First-principles data

According to r2SCAN, a S_Te× center (next to 2 Be) in Be₂Hg₂STe₃ [Pmm2] (simulation box of 32 atoms) has a computed maximum gap around the Fermi energy of 0.505 eV and a computed energy gap between occupied and unoccupied states of 0.505 eV.
At the HSE06 level, the (010) surface of SrRhZn [Pnma] (9.0 Å film) shows a work function of 2.99 eV.
At the r2SCAN level, the (100) surface of Sn5SSe4 [C2/m] (18.1 Å film) (remark: doubtful: the cells may differ in a second way, such as a distortion that only some of them made, so their differences needn't come from the stated change) shows a γ_surf of 0.18 J/m^2.
At the HSE06 level, an AgBiF₄(101) slab [P4/mmm] (d_slab = 9.8 Å) shows a computed energy gap of 4.18 eV.
At the HSE06 level, a V_O× center (site 1 of 2) in Na₅O₆Pu [C2/m] (simulation box of 36 atoms) shows a computed energy gap between occupied and unoccupied states of 1.330 eV, a total magnetization of the cell of 5 μ_B and a maximum atom-resolved spin moment of 2.624 μ_B.
According to HSEsol, a Ge₂O₆Zr(112̄0) slab [P3̄1m] (d_slab = 9.8 Å) has an ionization potential of 8.72 eV.
According to r2SCAN+rVV10, a V_Zn× center (site 1 of 2) in MgTe₃Zn₂ [Cmc2₁] (24-atom cell, chemical potentials of the pure elements) (remark: doubtful: it includes the strain energy of another functional's geometry) has an energy of formation of 2.84 eV.
At the PBEsol level, a 2D sheet of HfSTe [P2/m] (2-layer-thick film) shows a work function of 5.05 eV.
At the r2SCAN+D3(BJ)-ATM level, a Pd₅Rh(110) slab [P4/mmm] (d_slab = 5.8 Å) shows a work function of 5.05 eV.
According to r2SCAN, a V_Sb× center in PSb₃Te₄Y₈ [R3̄m] (32-atom cell, chemical potentials of the pure elements) has an energy of formation of 3.74 eV.
According to v2-sregTM, AsC₂Hf₄Se [P6̄m2] has a DOS within ~0.2 eV of EF of 0.326 states/eV per atom.
At the PBEsol level, the (11-20) surface of TiTaW [P3m1] (6.8 Å film) shows a γ_surf of 2.68 J/m^2.
According to SCAN, a Scᵢ× center in HfMg₂Sc₃ [P4/mmm] (simulation box of 24 atoms) has a DOS within ~0.4 eV of EF of 1.042 states/eV per atom.
According to PET-OMAD-S (machine-learned potential), GaHfPdRu [I4̄m2] (remark: without LO-TO splitting) has a highest optical phonon frequency at Γ of 186 cm-1.
According to TM, a Te_Cl center in ClLuO₄W [P1̄] (1 out of 4) has a total magnetization of the cell of 1 μ_B and a maximum atom-resolved spin moment of 0.452 μ_B.
At the PBEsol+DMFT level, O₄TiV [Pca2₁] shows a largest long-lived d-shell local moment in the paramagnetic state of 0.940 μ_B and a largest instantaneous d-electron local moment of 1.543 μ_B.